First-principles data

When an O atom (bonded to 1 In, 1 Ga and 2 Zn at 1.83 to 2.17 Å) in a-InGaZnO<sub>4</sub> (low density, 5.24 g/cc) (defect-free, quenched sample 2) is calculated with HSE06 on r²SCAN geometries (remark: such values missed their lab check; a learned potential made the glass; the sign means little, as η is near 1), the electric quadrupole coupling constant C_Q of the O-17 nucleus is 3.31 MHz.

When an O atom (bonded to 1 In, 1 Ga and 2 Zn; 2.47 Å from the defect) at an O vacancy (charge 0; the missing O was bonded to 1 In, 1 Ga and 1 Zn; nearest metals Ga at 1.5 Å, In at 1.7 Å, Zn at 2.0 Å, Ga at 3.1 Å and Zn at 3.5 Å) in amorphous phase of In-Ga-Zn-O with 2:1:1 cation stoichiometry is calculated with HSE06 on r²SCAN geometries (remark: such values missed their lab check; a learned potential made the glass), the electric quadrupole coupling constant C_Q of the O-17 nucleus is -3.46 MHz.